1. Sm2SnI2 (R-3m, No. 166): HSE06 (remark: 4f levels left out) calculated direct band gap 0.66 eV
2. B1 TiC: r2SCAN D_calc 4.91 g/cm3, cohesive energy 7.12 eV atom⁻¹, density of states at the Fermi energy 0.123 per eV per atom; vs measured: density = 4.94 g/cm³ (cubic, single crystal, 298 K), cohesive energy = 328 kcal/mol, or 7.11 eV per atom
3. Na2Ga2S3 (C2/m): r2SCAN+rVV10 formation energy per atom -1.10 eV atom⁻¹
4. NaV3O7 (Pnma, No. 62): r2SCAN D_calc 3.49 g/cm3, decomposition energy ΔEd (compound minus competing phases) 38 meV/atom, cohesive energy 5.73 eV atom⁻¹
5. BiAuO2 (P63/mmc): r2SCAN mean atomic volume 17.7 Å³/atom
6. CdZn2Te3 (Cc): the study of doping limits (r2SCAN, against HSE06's band edges) E_CBM − E_pin for n-type doping 0.07 eV, p-type Fermi-level pinning energy above the valence-band maximum -0.44 eV
7. LaSe2S (Cmcm): r2SCAN+D4 depth of the highest occupied state below the vacuum level in an isolated layer 5.79 eV, vacuum potential step across an isolated monolayer 0.00 eV, calculated band gap shift of the free-standing single layer relative to the bulk 0.00 eV, net magnetic moment per unit area of a freestanding monolayer 0 μB per nm², E_exfol 18.7 meV/Å^2
8. InSiS3 (R-3, No. 148): HSE06 calculated direct band gap 2.96 eV, calculated band gap with SOC 2.49 eV, D_calc 3.24 g/cm3, decomposition energy ΔEd (compound minus competing phases) 43 meV/atom
9. ZnInAlO4 (Cmcm), Ti on Al's site: a hydrogen-like model (on r2SCAN's band mass) (remark: a hydrogen-like estimate) donor level below the CBM (HSE06) 0.03 eV, distance of the deepest charge transition level from the closer band edge, calculated with HSE06 0.03 eV
10. Ti3SnO8 (P2/m, No. 10): HSE06 calculated electronic band gap 3.44 eV
11. Pd4AlSb (Pnma, No. 62), (114)-oriented surface: r2SCAN surface energy 1.23 J/m²
12. MnTiSe4 (P2/m, No. 10): r2SCAN+U+rVV10 maximum atomic magnetic moment μ_max 3.74 μB, magnetic polarization J 0.27 T, modulus of the electron spin polarization P(EF) 68 %, energy of the lowest non-ferromagnetic order relative to the ferromagnetic state 20 meV per magnetic atom